{"compound": "VCdCuO4(100) slab", "space_group": "Cmcm, No. 63", "method": "r2SCAN+U", "E_surf [J/m2]": 0.70}